Computed values

Crystal	Case	Method	Remark	Static permittivity along a	Static permittivity along b	Static permittivity along c
RP-type layered perovskite Sr5Hf4O13	zero stress, Cmc2_1, axes of the ideal Ruddlesden-Popper cell with a ≤ b, single-domain, 0 K, clamped strain	GGA-PBEsol	not checked against measurements	28.9	28.9	21.9